{"formula": "ordered In0.5Ga1.5Se3", "sg": "P1", "case": "gap: HSE06, wavelength: 1550, thickness: 500", "xc": "r²SCAN with independent particles and HSE06's gap, at 1550 nm", "n at 1550 nm (for ħω < direct E_g)": 2.64, "double refraction at 1550 nm (if that is longer than the direct-gap wavelength)": 0.027}